Simulation summary

Within PBE, AlInN2 in P4/mmm (remark: doubtful: it includes the strain energy of another functional's geometry) is found to have a mixing energy relative to AlN and InN in the Fm-3m structure of 309.0 meV per atom.

Al3InN4 in Pm-3m was studied in PBE (remark: doubtful: it includes the strain energy of another functional's geometry), where its mixing energy relative to AlN and InN in the Fm-3m structure equals 283.6 meV per atom.